compound, method, remark, result
monoclinic ditellurium pentoxide (001) with a cubic aluminum phosphide (110) overlayer, r2SCAN+rVV10 with HSE06 band edges, -, VBO (AlP − Te₂O₅) 2.42 eV; CBO (AlP − Te₂O₅) 1.35 eV
hexagonal indium(III) selenide (10-10) with a gallium selenide (0001) (P6₃/mmc) overlayer, r2SCAN+rVV10 with HSE06 band edges, -, VBO (GaSe − In₂Se₃) 0.775 eV; CBO (GaSe − In₂Se₃) 0.704 eV
tetragonal Ga₂AsP(100) [zincblende (110)] with a tetragonal zinc cyanamide (110) overlayer, r2SCAN+rVV10 with HSE06 band edges, -, VBO (ZnCN₂ − Ga₂AsP) -1.82 eV; CBO (ZnCN₂ − Ga₂AsP) 1.34 eV
"hexagonal molybdenum diselenide (0001) with a trigonal praseodymium(III) oxide (01-11) overlayer, fit 2", r2SCAN+rVV10 with HSE06 band edges, 4f levels left out, VBO (Pr₂O₃ − MoSe₂) -1.19 eV; CBO (Pr₂O₃ − MoSe₂) 2.60 eV
hexagonal molybdenum ditelluride (0001) with a rhombohedral SmSI(0001) overlayer, r2SCAN+rVV10 with HSE06 band edges, 4f levels left out, VBO (SmSI − MoTe₂) -1.62 eV; CBO (SmSI − MoTe₂) 0.345 eV
Pnma LaYO3(110) on Pbcn CaNb2O6(100), r2SCAN+rVV10 with HSE06 band edges, -, VBO (LaYO₃ − CaNb₂O₆) 0.332 eV; CBO (LaYO₃ − CaNb₂O₆) 1.40 eV
Pmmn CrSBr(001) on P42/mnm SnO2(110), r2SCAN+rVV10 with HSE06 band edges, -, VBO (CrSBr − SnO₂) 2.24 eV; CBO (CrSBr − SnO₂) 1.12 eV
cubic lutetium nitride (100) with a cubic indium phosphide (110) overlayer, r2SCAN+rVV10 with HSE06 band edges, -, VBO (InP − LuN) -0.442 eV; CBO (InP − LuN) -0.124 eV